First-principles data

Formula, Symmetry, Case, Method, Remark, Result
hexagonal Mo3 S8 Ta1, P-6m2, -, r2SCAN+D3(BJ)-ATM, -, density of states within about 0.4 eV of the Fermi level 0.167 states/eV per atom
orthorhombic C1 Mn1 Nb1, Pnc2, [001] axis strained uniaxially by +2.4%, GGA-PBEsol, -, "density of states within about 0.4 eV of the Fermi level 0.665 states/eV per atom; spin polarisation near the Fermi level 17.77 %; largest spin moment on one atom 1.644 μB; energy relative to the unstrained cell 4.448 meV/atom; uniaxial stress, positive in tension 5.495 GPa"
orthorhombic ordered Hf0.5Ti0.5TaO4, Cmmm, -, LDA, -, density of states within about 0.4 eV of the Fermi level 0.489 states/eV per atom; spin polarisation near the Fermi level 32.33 %; largest spin moment on one atom 0.505 μB
trigonal ordered Ge0.75Si1.25C, P3m1, pressurized to 4.5 GPa, rSCAN, "doubtful: the k-mesh, or the interpolation on it, may be too coarse", density of states within about 0.4 eV of the Fermi level 0.261 states/eV per atom
HfNb3N4, C2/m, -, r2SCAN+rVV10, -, density of states within about 0.4 eV of the Fermi level 0.293 states/eV per atom
monoclinic Co3 Ni1 Si8, C2/m, [010] axis strained uniaxially by -1%, GGA-PBEsol, -, "density of states within about 0.4 eV of the Fermi level 0.278 states/eV per atom; energy relative to the unstrained cell 0.859 meV/atom; uniaxial stress, positive in tension -2.058 GPa"
rhombohedral Au2 Cu1 Sn3, R-3c, -, GGA-PBE, -, density of states within about 0.4 eV of the Fermi level 0.368 states/eV per atom
trigonal Ni1 Pd5 Te6, P-3m1, -, WC, -, density of states within about 0.4 eV of the Fermi level 0.575 states/eV per atom
orthorhombic palladium disulfide, Pbca, -, r²SCAN, -, density of states within about 0.4 eV of the Fermi level 0.134 states/eV per atom
orthorhombic Co1 Ga4 Th1, Cmcm, [001] axis strained uniaxially by -1.5%, r2SCAN+SOC, "doubtful: the k-mesh, or the interpolation on it, may be too coarse", density of states within about 0.4 eV of the Fermi level 0.381 states/eV per atom
tetragonal Al2 Co1 Ru1, P4/mmm, "P4/mmm-ordered, unlike-pair fraction 33%", GGA-PBEsol, -, density of states within about 0.4 eV of the Fermi level 0.570 states/eV per atom
monoclinic C1 N1 Ti2 V2, C2/m, -0.5% isotropic strain within the (001) plane, GGA-PBEsol, -, "density of states within about 0.4 eV of the Fermi level 0.610 states/eV per atom; energy relative to the unstrained cell 0.916 meV/atom; mean in-plane stress, positive in tension -2.510 GPa"
orthorhombic Mo2 Nb1 Se8 W1, Pmm2, +1.5% isotropic strain within the (010) plane, rev-vdW-DF2, doubtful, density of states within about 0.4 eV of the Fermi level 0.282 states/eV per atom
rhombohedral ordered Ta0.75Nb0.25Co2, R3m, +3% isotropic strain within the (0001) plane, GGA-PBE, -, "density of states within about 0.4 eV of the Fermi level 1.553 states/eV per atom; spin polarisation near the Fermi level -14.51 %; largest spin moment on one atom 0.719 μB; mean in-plane stress, positive in tension 11.67 GPa"
monoclinic C1 Ge1 Si2, Cm, -, r²SCAN, -, density of states within about 0.4 eV of the Fermi level 0.131 states/eV per atom
MoReS3Se, Pmm2, -2.4% biaxial strain in the (010) plane, optB88-vdW, -, density of states within about 0.4 eV of the Fermi level 0.390 states/eV per atom
rhombohedral Mg1 O8 Ti4, R-3m, +0.8% isotropic strain within the (0001) plane, r²SCAN, -, "density of states within about 0.4 eV of the Fermi level 0.327 states/eV per atom; energy relative to the unstrained cell 1.323 meV/atom; mean in-plane stress, positive in tension 2.687 GPa"
trigonal ordered GaTa0.5Nb0.5N2, P3m1, "P3m1-ordered, unlike-pair fraction 10%", GGA-PBE, -, density of states within about 0.4 eV of the Fermi level 0.181 states/eV per atom; energy relative to the P-6m2 order with 40% unlike pairs 71.74 meV/atom
trigonal ordered ZrW0.5Mo0.5S4, P3m1, pressurized to 3 GPa, vdW-DF-C09, doubtful, density of states within about 0.4 eV of the Fermi level 0.170 states/eV per atom
monoclinic ordered Hf1.5Ti0.5NbN3, C2/m, "+3% strain along [001], no Poisson relaxation", GGA-PBEsol, -, density of states within about 0.4 eV of the Fermi level 0.369 states/eV per atom
HfZrCrN3, P3m1, -, BLYP, -, density of states within about 0.4 eV of the Fermi level 0.321 states/eV per atom; largest spin moment on one atom 2.332 μB
cubic As3 Sr4, I-43d, -, GGA-PBEsol, doubtful, density of states within about 0.4 eV of the Fermi level 0.597 states/eV per atom
cubic Fe1 S8 Ta4, F-43m, -, GGA-PBEsol, -, density of states within about 0.4 eV of the Fermi level 0.606 states/eV per atom; spin polarisation near the Fermi level -51.98 %; largest spin moment on one atom 3.148 μB
hexagonal Al3 C5 Nb3, P63/mmc, -, GGA-PBEsol, -, density of states within about 0.4 eV of the Fermi level 0.300 states/eV per atom
Sn3GeSi3, Cm, +1.5% shear strain between [001] and [010], GGA-PBEsol, -, density of states within about 0.4 eV of the Fermi level 0.086 states/eV per atom; energy relative to the unstrained cell 0.778 meV/atom; shear stress 0.644 GPa
InAl5N3As3, P3m1, at 8 GPa, GGA-PBE, -, density of states within about 0.4 eV of the Fermi level 0.259 states/eV per atom
orthorhombic cadmium germanium arsenide (CdGeAs2), Amm2, -2% isotropic strain within the (001) plane, GGA-PBE, -, "density of states within about 0.4 eV of the Fermi level 0.274 states/eV per atom; energy relative to the unstrained cell 3.917 meV/atom; mean in-plane stress, positive in tension -1.164 GPa"
trigonal C2 Hf3 Mo3 N4, P3m1, +0.75% isotropic strain within the (11-20) plane, revPBE, -, density of states within about 0.4 eV of the Fermi level 0.403 states/eV per atom
Ti2Nb3CrN6, P3m1, -, LAK, -, density of states within about 0.4 eV of the Fermi level 0.372 states/eV per atom; spin polarisation near the Fermi level -6.41 %; largest spin moment on one atom 2.589 μB
hexagonal Al1 C4 Nb6 Si1, P-6m2, -, GGA-PBE, -, density of states within about 0.4 eV of the Fermi level 0.373 states/eV per atom
tetragonal Fe2 O5 Sb1, I41/amd, -, SCAN, doubtful, density of states within about 0.4 eV of the Fermi level 0.284 states/eV per atom
orthorhombic Mo2 Nb1 S8 W1, Imm2, +1% isotropic strain within the (010) plane, r2SCAN+SOC, -, density of states within about 0.4 eV of the Fermi level 0.206 states/eV per atom